Simulation summary

## 6R-tantalum diselenide, point defect La_Ta (site 1 of 2), 1 of 8 replaced
r2SCAN+rVV10 results
remark: doubtful: the cells may differ in a second way, such as a distortion that only some of them made, so their differences needn't come from the stated change
density of states within about 0.4 eV of the Fermi level: 0.439 states/eV per atom

## monoclinic PtSnHfS2Se4 (space group Cm)
MACE-MPA-0+D3(BJ) (machine-learned potential) results
volume: 23 Å³ per atom

## monoclinic RuZr5 (space group C2/m)
optB88-vdW results
density of states within about 0.2 eV of the Fermi level: 1.225 states/eV per atom

## Ti3CAs (space group Cmcm)
DFT (PBEsol) results
volume: 13 Å³ per atom

## monoclinic Mo3Ti2S10 (space group Cm)
PET-MAD-S 1.6 (machine-learned potential) results
remark: doubtful: it includes the strain energy of another functional's geometry
energy of formation: -1.1 eV per atom

## cubic Al12W (space group Im-3)
v2-sregTM results
density of states within about 0.4 eV of the Fermi level: 0.337 states/eV per atom

## monoclinic AlIrMo4Nb2 (space group Pm), neutral point defect Ir_Nb (site 1 of 2), calculated in a cell of 32 atoms
mBEEF results
density of states within about 0.4 eV of the Fermi level: 0.875 states/eV per atom

## V2Pd2C (space group R-3m)
DFT (PBEsol) results
energy of formation: -0.4 eV per atom

## monoclinic ScBaTe3 (space group C2/m), (110) slab, slab thickness = 11.0 Å
DFT (PBEsol) results
surface energy: 0.3 J/m²

## monoclinic Hf2In2O7 (space group C2/m)
DFT (r2SCAN) results
lattice constant a: 6.760 Å
lattice constant b: 9.055 Å
lattice constant c: 5.475 Å
density: 7.027 g/cm³
mean distance to the nearest neighbour: 1.985 Å
β of the conventional cell: 99.84 °

## monoclinic AgLi2AsSe3S (space group Cm)
WC results
remark: doubtful: it includes the strain energy of another functional's geometry
energy of mixing from Li2AgAsS4 and Li2AgAsSe4 in the I-42m structure: -1.260 meV/atom

## ScZr3Ru4 (space group R-3m)
MACE-MPA-0 (machine-learned potential) results
remark: without LO-TO splitting
top optical phonon: 244 cm⁻¹

## TaLaSi3, film with its surfaces parallel to the (11-20) planes, slab thickness of about 9 Å, indexed in the ordered cell, Si atoms nearest the surface replaced with Ga
hybrid DFT (HSE06) results
density of states within about 0.2 eV of the Fermi level: 0.476 states/eV per atom

## La2Sn2O7 (space group Fd-3m)
PBE0 results
calculated widest gap near the Fermi level: 5.204 eV
calculated gap between filled and empty levels: 5.204 eV
measured: band gap = 4.3 eV (pyrochlore)

## rhombohedral In4Ag2PdLa (space group R-3m), neutral point defect v_In (4-fold site), 32-site supercell, all Δμ = 0 relative to the elemental phases
DFT (PBEsol) results
defect formation energy: 0.9 eV

## monoclinic Hg3Pb3SeS5 (space group Cm)
hybrid DFT (HSE06) results
calculated band gap: 1.6 eV